Calculated properties

Q: What does HISS give for N on O's site near the interface of amorphous HfO2 on amorphous In2O3 (0.6 Å into the amorphous In2O3 from interface 1) (remark: one site in one model; the glass itself may hold the carrier; includes a wider rearrangement of the stack; an unsure charge correction; the same calculation in HSE06 missed its lab check)?
A: The +5/+2 CTL referenced to the VBM of amorphous In2O3 is 2.72 eV.